DFT results

compound; system; method; remark; transition level above valence band of amorphous Si3N4 (+1/0) [eV]
near-interface O vacancy in SiO₂/Si₃N₄; z = 2.6 Å into a-SiO₂ (z = 0 at interface 2), bonding neighbors: 2 Si; DFT (r2SCAN); "one site in one model; one charge is only metastable; the same calculation in HSE06 missed its lab check"; -0.40